trigonal Cd₄MgSe₅ (P3m1) | DFT-HSE06 | optical permittivity ε_opt: 5.59 | frequency of the softest optical mode at the Brillouin-zone center: 15 1/cm | ω_max(Γ) with LO–TO splitting: 310 1/cm